DFT results

Co1 Cu1 in P-6m2, under uniaxial strain of +1% in the [11-20] direction
functional: DFT-r2SCAN
calculated band gap: 0.00 eV

Mg1 O2 Sn1 in P4/nmm
functional: HSEsol
calculated band gap: 2.85 eV

In2PSb in P-4m2, at 3 GPa
functional: DFT-HSE06
calculated band gap: 0.38 eV

3C-silicon carbide in F-43m
functional: GW (G₀W₀@LDA)
calculated band gap: 2.26 eV
measured: band gap 2.39 eV (cubic, 300 K)